DFT results

Task: estimate the r2SCAN result for RbRhF6 (space group R-3m, no. 166) (remark: doubtful: two programs disagree under PBEsol).
Answer: mean distance to the nearest neighbour 2.001 Å

Task: estimate the r2SCAN result for B1 AlN (-1.5% biaxial strain parallel to (111), zero out-of-plane strain).
Answer: mean distance to the nearest neighbour 1.997 Å, shortest distance from Al to its first shell of neighbours 1.997 Å and longest distance from Al to its first shell of neighbours 1.997 Å

Task: estimate the r2SCAN result for TiPtAl2 (space group P4/mmm, no. 123) (in the TiCuAl2 lattice).
Answer: mean distance to the nearest neighbour 2.715 Å and mean distance from the Pt site to its 12 nearest neighbours 2.735 Å

Task: estimate the PBEsol result for Ta2RhRu (space group P4/mmm, no. 123) (in the Ta2RhCo lattice).
Answer: mean distance to the nearest neighbour 2.696 Å and mean distance from the Ru site to its 12 nearest neighbours 2.725 Å

Task: estimate the r2SCAN result for Rh3Cu6InSn2 (space group C2/m, no. 12) (strained +4.5% in shear between [010] and [100]).
Answer: mean distance to the nearest neighbour 2.674 Å, shortest distance from Rh to its first shell of neighbours 2.672 Å and longest distance from Rh to its first shell of neighbours 2.796 Å

Q: What does r2SCAN give for B4N2PAs (space group P3m1, no. 156) (strained +2.25% in shear between [11-20] and [0001])?
A: The mean distance to the nearest neighbour is 1.706 Å, the shortest distance from As to its first shell of neighbours is 1.910 Å and the longest distance from As to its first shell of neighbours is 2.062 Å.

Task: estimate the PBEsol result for SnSi9 (space group I-4) (on the lattice of GeSi9).
Answer: mean distance to the nearest neighbour 2.341 Å and mean distance from the Sn site to its 4 nearest neighbours 2.535 Å

Task: estimate the r2SCAN result for MgSe (space group P42/mnm, no. 136) (strained +2.25% in shear between [001] and [110]).
Answer: mean distance to the nearest neighbour 2.550 Å, shortest distance from Mg to its first shell of neighbours 2.547 Å and longest distance from Mg to its first shell of neighbours 2.590 Å